Calculated properties

At the PET-OMat-S (machine-learned potential) level, monoclinic Cd₄S₃Se (Pm, #6) shows a ΔE vs. Pmn21 order of 2.079 meV/atom.